DFT results

crystal  case  functional  remark  effective number of nearest neighbors around Sc  largest scandium shift from the ideal position [Å]  largest oxygen shift from the ideal position [Å]
perovskite modification of GdScO$_{3}$  coherently strained (001) film, biaxial ε$_{∥}$ = +1%, P21/m symmetry  r²SCAN+rVV10  not checked against measurements  6  0.00  0.74